DFT results

Compound; Space group; System; Functional; Total energy with respect to the P-6m2 configuration with 21% unlike-atom pairs [meV per atom]
W4Mo3N7; P-6m2; P-6m2 order with 14% unlike pairs; PET-OMat-S (machine-learned potential); -0.220